Computed values

With LAK, we obtain for a sheet of SnS2 a hole mass (harmonic mean over directions) of 0.945 m_e. With DFT (r2SCAN), we obtain for tetragonal BiOBr in P4/nmm (+2.4% biaxial strain in the (001) plane) a hole mass (harmonic mean over directions) of 1.193 m_e. With DFT (PBEsol), we obtain for monoclinic Sc$_{5}$GaN$_{6}$ in P2/m, No. 10 (using the Sc$_{5}$InN$_{6}$ cell parameters) (remark: doubtful: the gap is so narrow that the bands may be inverted) a hole mass (harmonic mean over directions) of 0.374 m_e. With DFT (LDA), we obtain for rhombohedral BiSbSe$_{2}$Te in R3m, No. 160 (remark: doubtful: the gap is so narrow that the bands may be inverted) a hole mass (harmonic mean over directions) of 0.089 m_e.